Simulation summary

With HSE, we obtain for the (11-20) facet of trigonal RhPd (P3m1) (5.4 Å thin film) a calculated band gap of 0.00 eV.
Experimentally, Bi2Te2Se (R-3m) has a band gap of 0.3 eV (n-type). Calculations on monoclinic Bi2Te2Se (P21/m) with GGA-PBEsol yield a calculated band gap of 0.28 eV.